Crystal & Symmetry & Theory & Remark & Result \\
\hline
tetragonal LuPd2Ge2 & I4/mmm & HSE06 & - & calculated band-gap energy 0.00 eV \\
orthorhombic Nb3C & Immm & SevenNet-0 (machine-learned potential) & - & ΔHf -0.38 eV per atom \\
monoclinic Ti6C3N2 & C2/m & PBEsol & - & density of states within about 0.4 eV of the Fermi energy 0.347 states/eV per atom; Voigt–Reuss–Hill shear modulus 171.4 GPa; VRH Young's modulus 412.5 GPa; polycrystalline Poisson's ratio ν (Hill average) 0.203; longitudinal sound velocity vl (polycrystalline) 9.566 km/s; aggregate shear-wave velocity VS 5.836 km/s \\
orthorhombic MgCdCu4O6 & Pmm2 & AM05 & - & density of states within about 0.4 eV of the Fermi energy 0.329 states/eV per atom \\
In2Ga5AlP8 & P3m1 & GFN1-xTB (tight binding) & without LO-TO splitting & highest phonon wavenumber at q = 0 (without LO–TO splitting) 391 cm-1 \\
C15 LaNi2 & - & r²SCAN & - & lowest optical-branch frequency at the BZ center (negative for an imaginary mode) 98.81 cm-1 \\
MgCd3Zn2Se6 & P1 & r²SCAN & - & ρ 5.097 g cm⁻³; average distance from each atom to its closest neighbor 2.515 angstrom; unit-cell edge length a 7.252 angstrom; b-axis lattice constant 7.273 angstrom; unit cell dimension c 7.290 angstrom; average nearest-neighbor distance around Mg (CN = 4) 2.577 angstrom \\
trigonal Ba2SnTe3 & P-3m1 & PBEsol & - & ΔHf -1.25 eV per atom \\